At the r2SCAN molecular dynamics level, a recoiling Sb atom in GaSb in F-43m (bonded to 4 Ga, 144-atom cell at 0 K, kicked along [0.32 -0.48 1], 26° from pointing at a bonded neighbour, on a line that passes 1.2 Å from the Ga atom 2.4 Å ahead, one trajectory after a recoil of 11.9 eV) shows a kinetic energy of the struck atom (at 78.66 fs) of 1.11 eV, a kinetic energy of the struck atom (at 116.44 fs) of 0.35 eV, a kinetic energy of the struck atom (at 171.16 fs) of 0.07 eV, a kinetic energy of the struck atom (at 261.16 fs) of 0.47 eV, a kinetic energy of the struck atom (at 388.66 fs) of 0.16 eV and a kinetic energy of the struck atom (at 576.16 fs) of 0.31 eV.